First-principles data

| formula | space group | case | method | remark | result |
|---|---|---|---|---|---|
| NbAs₂ (niobium arsenide) | C2/m, no. 12 | (001) in-plane biaxial strain of +2.4% | PBEsol | - | strain energy 17.70 meV atom⁻¹; mean in-plane normal stress in the tension-positive convention 6.201 GPa |
| L12 PtNi₃ | Pm-3m, no. 221 | (111) in-plane biaxial strain of -1% | MEAM (force field) | - | strain energy 3.085 meV atom⁻¹; mean in-plane normal stress in the tension-positive convention -4.248 GPa |
| BaLuAgS₃ (barium lutetium silver sulfide) | Cmcm, no. 63 | (001) in-plane biaxial strain of -0.5% | MACE-MPA-0+D3(BJ) (machine-learned potential) | - | strain energy 0.462 meV atom⁻¹; mean in-plane normal stress in the tension-positive convention -0.661 GPa |
| BiTlF₆ (bismuth thallium fluoride) | Fm-3m, no. 225 | under uniaxial strain of +2.4% in the [001] direction, other dimensions fixed | PET-OMat-S (machine-learned potential) | - | strain energy 6.085 meV atom⁻¹; uniaxial stress (+ tensile, − compressive) 3.510 GPa |
| CaSc₂Pt₃ intermetallic | P4/mmm, no. 123 | under uniaxial strain of +3% in the [001] direction, other dimensions fixed | MACE-MPA-0 (machine-learned potential) | - | strain energy 7.878 meV atom⁻¹; uniaxial stress (+ tensile, − compressive) 4.272 GPa |
| NbWSe2Te2 | P3m1 | +1% biaxial strain in the (0001) plane, other dimensions held | r2SCAN+rVV10 | - | strain energy 2.460 meV atom⁻¹; mean in-plane normal stress in the tension-positive convention 1.721 GPa |
| BaZn₂Bi₂ intermetallic | I4/mmm, no. 139 | under uniaxial strain of +0.5% in the [110] direction | r²SCAN | doubtful: the k-mesh, or the interpolation on it, may be too coarse | strain energy 0.012 meV atom⁻¹; uniaxial stress (+ tensile, − compressive) 0.032 GPa |
| Ru₄CoPtAl₆ intermetallic | P4/mmm, no. 123 | +1% biaxial strain in (001), no Poisson relaxation | PET-OMat-S (machine-learned potential) | - | strain energy 3.436 meV atom⁻¹; mean in-plane normal stress in the tension-positive convention 4.013 GPa |
| Nb₃AlN₂ (niobium aluminum nitride) | P6₃/mmc, no. 194 | -3% biaxial strain in (0001), no Poisson relaxation | SevenNet-0 (machine-learned potential) | - | strain energy 28.85 meV atom⁻¹; mean in-plane normal stress in the tension-positive convention -12.24 GPa |
| V₂WN₃ (vanadium tungsten nitride) | P3, no. 143 | (0001) in-plane biaxial strain of +1% | CHGNet 0.3.0 (machine-learned potential) | - | strain energy 2.921 meV atom⁻¹; mean in-plane normal stress in the tension-positive convention 1.699 GPa |
| Ni4AgPdSn8 | C2/m | -3% biaxial strain in the (001) plane | HSE06 | doubtful | strain energy 19.90 meV atom⁻¹ |
| CuNbO₃ (copper niobium oxide) | P2₁/c, no. 14 | (100) in-plane biaxial strain of +1.6% | PBEsol | - | strain energy 2.291 meV atom⁻¹; mean in-plane normal stress in the tension-positive convention 1.986 GPa |
| NiAs-type AlAs | - | (0001) in-plane biaxial strain of -2% | CHGNet 0.3.0 (machine-learned potential) | - | strain energy 4.968 meV atom⁻¹; mean in-plane normal stress in the tension-positive convention -1.768 GPa |
| L12 Ag₃In | - | under uniaxial strain of +2.4% in the [110] direction | SevenNet-l3i5 (machine-learned potential) | - | strain energy 0.686 meV atom⁻¹; uniaxial stress (+ tensile, − compressive) 0.462 GPa |
| Ru₂BiO₆ (ruthenium bismuth oxide) | P-31m, no. 162 | (0001) in-plane biaxial strain of +1% | r²SCAN | - | strain energy 1.681 meV atom⁻¹; mean in-plane normal stress in the tension-positive convention 2.257 GPa |
| In₄GaAlAs₆ (indium gallium aluminum arsenide) | Cm, no. 8 | (001) in-plane biaxial strain of +0.8% | r²SCAN | - | strain energy 1.320 meV atom⁻¹; mean in-plane normal stress in the tension-positive convention 1.017 GPa |
| Cd₃Hg₂ZnTe₆ (cadmium mercury zinc telluride) | P3m1, no. 156 | +2.4% biaxial strain in (0001), no Poisson relaxation | r²SCAN | doubtful: two programs disagree under PBEsol | strain energy 10.39 meV atom⁻¹ |
| C₂H₈ClN₅O | P-1, no. 2 | under uniaxial strain of -4.5% in the [001] direction | r2SCAN+D3(BJ) | - | strain energy 2.067 meV atom⁻¹; uniaxial stress (+ tensile, − compressive) -0.996 GPa |
| TiIrCu4 | F-43m | -1.2% biaxial strain in the (001) plane | r²SCAN | doubtful | strain energy 3.919 meV atom⁻¹ |
| Ti₂NbWC₃ (titanium niobium tungsten carbide) | Cm, no. 8 | +2.4% biaxial strain in (001), no Poisson relaxation | r²SCAN | - | strain energy 20.84 meV atom⁻¹; mean in-plane normal stress in the tension-positive convention 11.52 GPa |
| rock-salt NiO | - | (001) in-plane biaxial strain of +0.8% | LDA | not the ground state; doubtful | strain energy 1.339 meV atom⁻¹; mean in-plane normal stress in the tension-positive convention 2.888 GPa |
| CoGaAl intermetallic | P4₂/mmc, no. 131 | under uniaxial strain of +2% in the [001] direction | MACE-MPA-0 (machine-learned potential) | - | strain energy 4.589 meV atom⁻¹; uniaxial stress (+ tensile, − compressive) 4.843 GPa |
| YFe₂GeP | I4mm, no. 107 | under uniaxial strain of -1.2% in the [110] direction | MACE-MPA-0 (machine-learned potential) | - | strain energy 1.146 meV atom⁻¹; uniaxial stress (+ tensile, − compressive) -2.080 GPa |
| LaAgSeSO₈ | P3m1, no. 156 | (0001) in-plane biaxial strain of +1.2% | r²SCAN | - | strain energy 1.032 meV atom⁻¹; mean in-plane normal stress in the tension-positive convention 1.063 GPa |
| Bi₄Se₃Te₃ | R3m, no. 160 | under uniaxial strain of +0.8% in the [11-20] direction | BEEF-vdW | - | strain energy 0.351 meV atom⁻¹; uniaxial stress (+ tensile, − compressive) 0.381 GPa |
| Ba3Sr3Pb2SbGe3 | C2 | +1% biaxial strain in the (010) plane | SevenNet-l3i5 (machine-learned potential) | - | strain energy 0.960 meV atom⁻¹; mean in-plane normal stress in the tension-positive convention 0.423 GPa |
| Sc2InN | R-3m | +2% uniaxial strain along [0001], other dimensions held | SevenNet-0 (machine-learned potential) | - | strain energy 3.909 meV atom⁻¹; uniaxial stress (+ tensile, − compressive) 3.510 GPa |
| γ-ZrH | P42/mmc | +1.6% biaxial strain in the (001) plane, other dimensions held | PBEsol | - | strain energy 4.321 meV atom⁻¹; mean in-plane normal stress in the tension-positive convention 3.748 GPa |
| B20 CoSi | P2₁3, no. 198 | (110) in-plane biaxial strain of +1.5% | MACE-MPA-0 (machine-learned potential) | - | strain energy 6.774 meV atom⁻¹; mean in-plane normal stress in the tension-positive convention 6.534 GPa |
| Ce₂FeGe₄ (cerium iron germanide) | Amm2, no. 38 | under uniaxial strain of +1% in the [100] direction | MACE-MPA-0 (machine-learned potential) | - | strain energy 0.697 meV atom⁻¹; uniaxial stress (+ tensile, − compressive) 1.109 GPa |
| Pb₂Sn₃HgTe₆ (lead tin mercury telluride) | C2/m, no. 12 | under uniaxial strain of -0.8% in the [010] direction | PBEsol | doubtful | strain energy 0.360 meV atom⁻¹ |
| LaAuGa₆ intermetallic | P4/mmm, no. 123 | (001) in-plane biaxial strain of -1.5% | PET-OMAD-S (machine-learned potential) | - | strain energy 2.336 meV atom⁻¹; mean in-plane normal stress in the tension-positive convention -1.089 GPa |